Computed values

We ran HSE06 on AlIr3Mn3Ta3Tl2 (space group Imm2) and found that its average volume per atom is 15 Å^3/atom. We ran r2SCAN on Ga2Mg5Ti (space group C222) and found that its D_calc is 3.317 g/cm³, its average nearest-neighbour interatomic distance is 2.932 Å, its unit-cell edge length a is 6.025 Å, its b lattice parameter is 8.528 Å, its unit cell dimension c is 6.019 Å and its mean bond length between the Ga site and its 12 nearest neighbours is 3.014 Å. When Na2O4SiSr (space group I-42m) is calculated with HSE06, the computed minimum direct energy gap is 6.121 eV. When W2MnRu (space group Fm-3m) is calculated with rMS-RPBEl, the average volume per atom is 14 Å^3/atom. We ran HISS on Au8Cu3Mn (space group C2/m) and found that its computed energy gap is 0.0 eV. We ran rVV10 on GeO (space group Imm2) (at 2 GPa) and found that its softest optical mode frequency at q = 0 (negative if unstable) is 120.2 cm⁻¹. We ran PBEsol on O3Pb2Zn (space group Immm) and found that its electron effective mass is 0.19 m_0. We ran PBEsol on Ir2Ni (space group P-3m1) (+1% [11-20] uniaxial strain) (remark: without LO-TO splitting) and found that its maximum zone-center phonon frequency (no LO-TO splitting) is 267 cm⁻¹. We ran HSE06 on ThSi2-type Si2Y (+3% [100] uniaxial strain) (remark: without LO-TO splitting) and found that its maximum zone-center phonon frequency (no LO-TO splitting) is 437 cm⁻¹. When C2N2Ru3Ti (space group I4/mmm) is calculated with r2SCAN-L, the DOS near EF (about ±0.2 eV) is 0.971 states/eV per atom. When ZrPtGe (space group P63mc) is calculated with LDA+SOC (remark: doubtful: it includes the strain energy of another functional's geometry), the ΔEf is -1.0 eV per atom. We ran HSE06 on In2Al2NSb3 (space group P-4m2) and found that its average volume per atom is 26 Å^3/atom. We ran DSH on double perovskite Ba2O6SbY and found that its computed energy gap is 7.1 eV. We ran PET-OMat-S (machine-learned potential) on AlTa2 (space group P6_3/mmc) (remark: without LO-TO splitting) and found that its maximum zone-center phonon frequency (no LO-TO splitting) is 328 cm⁻¹. In the lab, unstrained YNbO4 (M fergusonite (monoclinic), C2/c) shows a highest zone-centre phonon of 815 cm⁻¹ (powder, Raman-active modes only, Raman spectroscopy). When YNbO4 (space group I41/amd) (+4.5% shear strain between [100] and [001]) is calculated with r2SCAN (remark: without LO-TO splitting), the maximum zone-center phonon frequency (no LO-TO splitting) is 910 cm⁻¹. We ran PBEsol on Ga3Hf2Ir3Mg3Ti (space group Imm2) (under biaxial strain of +3.6% in the (001) plane, other dimensions fixed) and found that its softest optical mode frequency at q = 0 (negative if unstable) is 48.44 cm⁻¹. We ran PBEsol on Cs2CoS2F (space group P-3m1) (remark: doubtful) and found that its static εr is 14. When LiPdSnY (space group F-43m) is calculated with LDA (remark: without LO-TO splitting), the maximum zone-center phonon frequency (no LO-TO splitting) is 344 cm⁻¹. We ran MS-PBEl on CoNi3 (space group R-3m) (+2.4% biaxial strain in the (0001) plane, other dimensions held) and found that its computed energy gap is 0.0 eV. When C3Mo2Ti2 (space group C2/m) is calculated with MACE-MPA-0 (machine-learned potential), the ΔEf is -0.6 eV per atom. We ran rSCAN on HfVW2 (space group F-43m) and found that its ΔEf is 0.1 eV per atom. When BiO6ScSr2 (space group R-3) is calculated with SevenNet-0+D3(BJ) (machine-learned potential), the ΔEf is -2.6 eV per atom. When ordered FeSi0.25Ge0.75 (space group Im-3m) is calculated with PET-OMat-S (machine-learned potential), the bulk elastic modulus is 196 GPa. When Cu3Au-type MnNi3 (under biaxial strain of +1.6% in the (001) plane, other dimensions fixed) is calculated with r2SCAN (remark: without LO-TO splitting), the maximum zone-center phonon frequency (no LO-TO splitting) is 283 cm⁻¹.